First-principles data

- GeTi3O8 in R3m: GGA-PBEsol (remark: doubtful) hole mass (harmonic mean over directions) 1.293 m_e
- ordered Cd0.25Hg0.75S0.75Te0.25 in #156: PET-OMAD-S (machine-learned potential) elastic constant C44 11.05 GPa, Poisson's ratio (Hill average) 0.385, longitudinal speed of sound in a polycrystal 3.114 km/s, transverse speed of sound in a polycrystal 1.344 km/s, elastic Debye temperature 150.2 K
- ordered Hf0.25Zr0.75O2 in #25, (001) plane strained biaxially by -1%: GGA-PBEsol longest distance from O to its first shell of neighbours 2.605 Å, strain normal to the (001) plane 0.450 %
- HfS4Sn in #7: GGA-PBEsol mean distance from the Sn site to its 7 nearest neighbours 2.763 Å